DFT results

Formula, Symmetry, System, Theory, Result
CsYHgSe3, Cmcm, at 300 K, r²SCAN+rVV10, "median v_g (heat carriers, lowest-κ direction) 1.0 km s⁻¹; median lifetime of phonons carrying heat along the worst-conducting direction 16 ps"
Na2HfCl6, R-3, at 300 kelvin, r²SCAN+rVV10, "median v_g (heat carriers, lowest-κ direction) 1.0 km s⁻¹; median lifetime of phonons carrying heat along the worst-conducting direction 9.4 ps"
GeAsS, Pnna, at 600 K, r²SCAN+rVV10, median group velocity of heat-carrying phonons along the direction of highest thermal conductivity 2.0 km s⁻¹; median heat-carrier lifetime in the most thermally conductive direction 14 ps
MgGa2Se4, R-3m, at 300 K, r²SCAN+rVV10, median group velocity of heat-carrying phonons along the direction of highest thermal conductivity 1.7 km s⁻¹; median heat-carrier lifetime in the most thermally conductive direction 16 ps